DFT results

When the (210) surface plane of CsAgZrTe<sub>3</sub> in P2<sub>1</sub>/m is calculated with r²SCAN+rVV10, the surface energy per unit area is 0.38 J/m².
We ran DFT (r2SCAN) on the (041) surface plane of Ir<sub>2</sub>Hg<sub>2</sub>B in Cmcm (remark: perhaps lowered by a distortion) and found that its surface energy per unit area is 0.73 J/m².
When the (100) surface plane of MnCu<sub>12</sub>Ga<sub>3</sub> in P4/mmm is calculated with DFT (r2SCAN), the surface energy per unit area is 1.57 J/m².
When the (011) surface plane of CsI<sub>7</sub> in Cmcm is calculated with r²SCAN+rVV10, the surface energy per unit area is 0.15 J/m².
We ran DFT (r2SCAN) on the (013) surface plane of Mg<sub>2</sub>Pd<sub>2</sub>Ga in Immm and found that its surface energy per unit area is 1.05 J/m².
We ran DFT (r2SCAN) on the (100) surface of BaGeMoO6 in Fddd and found that its surface energy per unit area is 0.54 J/m².
We ran DFT (r2SCAN) on the (01-18) surface plane of Ta<sub>3</sub>MnFe<sub>8</sub> in R3m and found that its surface energy per unit area is 2.83 J/m².
We ran DFT (r2SCAN) on the (110) surface plane of bismuth platinate pyrochlore (remark: may be polar) and found that its surface energy per unit area is 1.00 J/m².
When the (010) surface plane of Ge<sub>3</sub>Te<sub>4</sub> in P2<sub>1</sub>2<sub>1</sub>2<sub>1</sub> is calculated with r²SCAN+rVV10, the surface energy per unit area is 0.30 J/m².
We ran DFT (r2SCAN) on the (0001) surface of α-GeTe in R3m (remark: may be polar) and found that its surface energy per unit area is 0.25 J/m².
We ran DFT (PBEsol) on the (10-13) surface plane of LaCuSi in P6<sub>3</sub>/mmc and found that its surface energy per unit area is 1.24 J/m².
When the (101) surface of CaAg2Te2 in Pnma is calculated with r²SCAN+rVV10, the surface energy per unit area is 0.49 J/m².
When the (011) surface plane of Ag<sub>8</sub>CoSn<sub>3</sub>Te<sub>4</sub>S<sub>8</sub> in Fmm2 is calculated with r²SCAN+rVV10, the surface energy per unit area is 0.43 J/m².
We ran DFT (r2SCAN) on the (010) surface plane of calcium orthostannate in Pbca and found that its surface energy per unit area is 1.18 J/m².
We ran DFT (r2SCAN) on the (102) surface of Ga16Al15BAs32 in I-42m and found that its surface energy per unit area is 1.00 J/m².
When the (11-21) surface plane of CaCu5-type ThNi<sub>5</sub> is calculated with DFT (r2SCAN), the surface energy per unit area is 2.08 J/m².